Simulation summary

We ran r²SCAN on LaYCo2CSi2 (Cm) and found that its calculated band-gap energy is 0.00 eV.

We ran GGA-PBEsol on Pt2Au3 (R-3m) (at 4 GPa) and found that its electronic DOS in a window of about ±0.2 eV centered on the Fermi energy is 0.443 states/eV per atom.

When TiCu3 (Pm-3m) is calculated with HISS (remark: doubtful; without LO-TO splitting), the ω_max(Γ) is 243 cm^-1.

We ran GGA-PBEsol on ScPt2Au (P4/mmm) (remark: without LO-TO splitting) and found that its ω_max(Γ) is 222 cm^-1.

When MnMo7 (P4/mmm) (biaxially strained by +0.8% in the (100) plane) is calculated with GGA-PBEsol, the atomic volume is 14.9 A^3/atom.

We ran GGA-PBEsol on cubic Laves phase ZrCo2 (biaxially strained by +0.5% in the (001) plane) and found that its electronic DOS in a window of about ±0.2 eV centered on the Fermi energy is 1.244 states/eV per atom, its total energy per atom referenced to zero strain is 0.684 meV per atom and its half-trace of the in-plane stress tensor (compression negative) is 1.581 GPa.

We ran revM11 on Ag2AlGaO4 (P2/m) (cell parameters taken from Ag2ScAlO4) and found that its calculated band-gap energy is 8.17 eV.

When Sn3Ge5Si6 (Cm) is calculated with PET-MAD-S 1.6 (machine-learned potential) (remark: without LO-TO splitting), the ω_max(Γ) is 459 cm^-1.

We ran WC on Rh5Co (P4/mmm) and found that its net magnetization is 0.00 Bohr magnetons per atom.

We ran LAK on SrSnZr2O6 (R3) (at 8 GPa) and found that its calculated band-gap energy is 3.18 eV.

We ran PET-OMAD-S (machine-learned potential) on HfTa4C3N (Cm) (+1% uniaxial deformation along [100], cell otherwise fixed) and found that its total energy per atom referenced to zero strain is 1.591 meV per atom and its uniaxial stress σ (positive in tension) is 4.153 GPa.

We ran r2SCAN-L on Nb2PtAl3 (P6_3/mmc) (remark: doubtful: it includes the strain energy of another functional's geometry) and found that its enthalpy of formation is -0.72 eV per atom.

When PtIn2 (I4/mcm) is calculated with r²SCAN, the enthalpy of formation is -0.48 eV per atom.

We ran r²SCAN on Nb8Rh (I4/mmm) and found that its atomic volume is 17.5 A^3/atom.

When NiAg2CuSn2 (Immm) is calculated with GGA-PBEsol, the electronic DOS in a window of about ±0.2 eV centered on the Fermi energy is 0.446 states/eV per atom.

We ran GAM on Hf2Mn3Ni (R-3m) (remark: doubtful: it includes the strain energy of another functional's geometry) and found that its enthalpy of formation is 0.03 eV per atom.

We ran HSE on cubic ScPb2TaO6 (Fm-3m) (at 3 gigapascals) and found that its atomic volume is 13.2 A^3/atom.

When Au2SiSe3 (Cmc2_1) is calculated with GGA-PBEsol, the enthalpy of formation is -0.14 eV per atom.

When UPtAs2 (P4/nmm) is calculated with PET-OMat-S (machine-learned potential), the elastic modulus C44 is 40.48 GPa and the Poisson's ratio from the Hill-averaged bulk and shear moduli is 0.344.

When InGa2Al2P5 (I-4m2) is calculated with PET-OMat-S (machine-learned potential), the enthalpy of formation is -0.45 eV per atom.

We ran HSEsol on Ag4Au5Mn (P2/m) (remark: not the ground state) and found that its calculated band-gap energy is 0.00 eV.

We ran HSE12 on Al3GaO4 (C2) (+2% (001) biaxial strain, out-of-plane dimension fixed) and found that its calculated band-gap energy is 3.65 eV.

We ran PET-OMat-S (machine-learned potential) on Ca2CoRh3 (R-3m) (remark: without LO-TO splitting) and found that its ω_max(Γ) is 245 cm^-1.

We ran M06-HF on NaAu2As (Cmcm) (remark: doubtful: the step to a band edge, which was taken from another method's bands, may not hold here) and found that its calculated band-gap energy is 4.91 eV.